Formula	Space group	Functional	Volume [Å³ per atom]
MgZnSc₄N₄F₄	F4̄3m, #216	SevenNet-0 (machine-learned potential)	13